Q: What does optB88-vdW give for Cd2MgBeS2Se2 (Pm) (remark: doubtful: it includes the strain energy of another functional's geometry)?
A: The formation energy referenced to the Pmn21 phases of CdBeSSe and CdMgSSe is 16.61 meV atom⁻¹.